Calculated properties

* a single Al adatom at a B step (with a triangular microfacet) of Pd(111): DFT-PBEsol (remark: the same calculation in r2SCAN+rVV10 missed its lab check on metal adatoms; the adatom is metastable, as it's lower once it enters or rearranges the surface; the program warned about an electronic state) adatom adsorption energy at the lower step edge, referenced to the isolated atom (negative if bound) -5.992 eV